With r2SCAN meta-GGA, we obtain for TaIr [Cmcm, orthorhombic] a shear modulus μ of 104 GPa and an elastic modulus of 276 GPa.

With Boltzmann equation in r²SCAN, we obtain for calcite-type AlBO3 [R-3c] (temperature: 300) a lattice thermal conductivity (κ_xx + κ_yy + κ_zz)/3 at 300 K (r2SCAN, BTE) of 44.33 W/(m K), a smallest principal value of the lattice thermal conductivity tensor at 300 K calculated with the r²SCAN functional of 42.6 W/(m K), a ratio of κ_L in the most conductive direction to that in the least conductive at 300 K (Boltzmann transport, r²SCAN) of 1.06, a mean relative phonon linewidth at 300 K (BTE, r2SCAN) of 0.55 % and a Wigner coherence term as a fraction of the total lattice thermal conductivity at 300 K (r2SCAN, Boltzmann transport) of 1.03 %.